Computed values

[HSE03] Y4GaAlAs6 (space group P3m1): calculated minimum direct band gap = 1.031 eV
[hybrid DFT (HSE06)] ordered Sn0.5Ge0.5O2 (space group F-43m): calculated minimum direct band gap = 3.627 eV